Calculated properties

lithium vanadium selenide (LiVSe2) (space group #160) | M11-L | hole mass (harmonic mean over directions): 1.691 m_e
tungsten arsenide (W5As4) (space group #87) | r²SCAN | formation energy: 0.0 eV/atom
Mg3Y3PtAgAl (space group P-6) | MACE-MPA-0 (machine-learned potential) | elastic constant C44: 45.83 GPa | Poisson's ratio (Hill average): 0.314 | longitudinal speed of sound in a polycrystal: 4.182 km/s | transverse speed of sound in a polycrystal: 2.180 km/s | elastic Debye temperature: 254.8 K
MgAl2HfO6 (space group R3) | r²SCAN (remark: doubtful) | hole mass (harmonic mean over directions): 1.141 m_e
Ga4P2AsSb (space group #156) | r²SCANh | calculated band gap: 0.4 eV
C6Cl2N2S4 (space group #14), external pressure of 2 GPa | HSE06+D3(BJ) | calculated smallest direct gap: 1.288 eV | hole mass (harmonic mean over directions): 2.810 m_e
CoCu3Ni3 intermetallic (space group #44) | HSE06 | calculated band gap: 0.0 eV
titanium niobium aluminum carbide (TiNb2AlC2) (space group #194) | PET-OMAD-S (machine-learned potential) | shear modulus (Hill average): 116.3 GPa | Young's modulus (Hill average): 285.5 GPa | elastic constant C11: 311.5 GPa | elastic constant C12: 85.49 GPa | elastic constant C13: 117.0 GPa | elastic constant C33: 307.6 GPa
lead cadmium telluride (PbCdTe2) (space group #115) | PBEsol | electron effective mass: 0.72 m_e
gallium selenide (space group #216) | r²SCAN+D3(BJ) | formation energy: -0.2 eV/atom [lab value: GaSe (phase not stated): formation enthalpy -158.99 kJ/mol, or -0.82391 eV/atom (298 K)]
tungsten molybdenum chromium nitride (W2Mo2CrN5) (space group #156), external pressure of 15 GPa | r²SCAN+rVV10 | density of states within about 0.4 eV of the Fermi level: 0.607 states/eV per atom
Ag5PdAl9 intermetallic (space group #146), +3.6% biaxial strain parallel to (10-10) | r²SCAN | calculated band gap: 0.0 eV
GaTa2C MAX phase (space group #194), +2% biaxial strain parallel to (0001) | LDA | density of states within about 0.2 eV of the Fermi level: 0.421 states/eV per atom
CaZn5O6 (space group P3m1) | MACE-MPA-0 (machine-learned potential) (remark: without LO-TO splitting) | highest zone-center phonon: 548 cm-1
In6P3AsSb2 (space group #156) | LDA | volume: 28 Å³/atom
CaAuAl4Ge2 (space group R-3m) | PBEsol | volume: 20 Å³/atom
vanadium titanium carbide (V4TiC5) (space group #166), -2% biaxial strain parallel to (0001) | HSE06 | volume: 9 Å³/atom
In7NSb6 (space group #160) | optB88-vdW (remark: doubtful: it includes the strain energy of another functional's geometry) | formation energy: 0.0 eV/atom
Co3Pd4Ni intermetallic (space group #25), under uniaxial strain of +0.5% in the [010] direction | HSE06 | calculated band gap: 0.0 eV
cubic BaTiO3 (space group Pm-3m) | r²SCAN | onset of strong absorption (10 per μm): 2.881 eV | reflectance at 589 nm: 21.15 % | refractive index at 589 nm: 2.703 | extinction coefficient at 589 nm: 0.002 | refractive index at 193 nm: 1.913 | extinction coefficient at 193 nm: 0.661 [lab value: refractive index 2.42 (cubic, paraelectric phase at the Curie point)]
niobium pentaiodide (space group #2), external pressure of 2 GPa | r²SCAN+D3(BJ) | longest distance from Nb to its first shell of neighbours: 2.913 Å | change in volume: -10.24 %
ScSi2 (space group C2/m) | PBEsol | density: 3.242 g/cm³ | mean distance to the nearest neighbour: 2.433 Å | lattice constant a: 5.205 Å | lattice constant b: 5.260 Å | lattice constant c: 7.633 Å | β of the conventional cell: 97.55 °
LaLu5N6 (space group C2/m) | r²SCAN | formation energy: -1.9 eV/atom
β-gallium(II) sulfide (space group #194), [11-20], [1-100] shear strain component = +4.5% | HSE06+D3 | calculated band gap: 2.4 eV [lab value: unstrained GaS (P63/mmc): band gap 2.5 eV]